Task: estimate the DFT (PBEsol) result for Cu replacing Ca (Cu$_{Ca}$) in cubic pyrochlore Ca$_2$Nb$_2$O$_7$ (1 out of 8).
Answer: substitution energy E$_{sub}$ 6.46 eV

Task: estimate the PET-OMat-S (machine-learned potential) result for W replacing Hf (W$_{Hf}$) (6-fold site) in Hf$_3$Co$_4$Ge$_4$ (C2/m) (1 out of 9).
Answer: substitution energy E$_{sub}$ 2.88 eV

Q: What does r2SCAN meta-GGA give for In substituting for Si (next to 4 Ni) in VNiSi (P3m1) (1 in 12)?
A: The substitution energy E$_{sub}$ is 1.34 eV.

Task: estimate the DFT (PBEsol) result for Ru replacing Co (Ru$_{Co}$) in CsCl-type CoFe (1 out of 16).
Answer: substitution energy E$_{sub}$ 0.74 eV

Q: What does DFT (PBEsol) give for Ge replacing Si (Ge$_{Si}$) in BaAg$_2$SiSTe$_3$ (Cm) (1 out of 4)?
A: The substitution energy E$_{sub}$ is 0.38 eV.

Task: estimate the SevenNet-0+D3(BJ) (machine-learned potential) result for Zn replacing Ga (Zn$_{Ga}$) in chalcopyrite AgGaSe$_2$ (I$\bar{4}$2d) (1 out of 10).
Answer: substitution energy E$_{sub}$ 0.33 eV

Task: estimate the HSE06 hybrid DFT result for Cl substituting for O (site 2 of 8) in Ga3AlSiO8 (Cm) (1 in 16) (remark: doubtful: it includes the strain energy of another functional's geometry).
Answer: substitution energy E$_{sub}$ 6.37 eV

Task: estimate the DFT (PBEsol) result for Co substituting for Zn in Sr2ZnTe2F2 (P-4m2) (1 in 4).
Answer: substitution energy E$_{sub}$ 1.65 eV

Task: estimate the DFT-LDA result for Li substituting for Pd in MgPd2Ag (P4/mmm) (1 in 16) (remark: doubtful: it includes the strain energy of another functional's geometry).
Answer: substitution energy E$_{sub}$ -0.16 eV

Task: estimate the r2SCAN meta-GGA result for S substituting for O (site 1 of 2) in BaO2 (Cmce) (1 in 16).
Answer: substitution energy E$_{sub}$ 0.50 eV

Task: estimate the r2SCAN+SOC result for F replacing N (F$_{N}$) in Hf$_3$AlN (Cmcm) (1 out of 6) (remark: doubtful: it includes the strain energy of another functional's geometry).
Answer: substitution energy E$_{sub}$ 0.94 eV

Task: estimate the PET-OMat-S (machine-learned potential) result for Zr substituting for La in LaScGeO5 (C2/c) (1 in 4).
Answer: substitution energy E$_{sub}$ 2.33 eV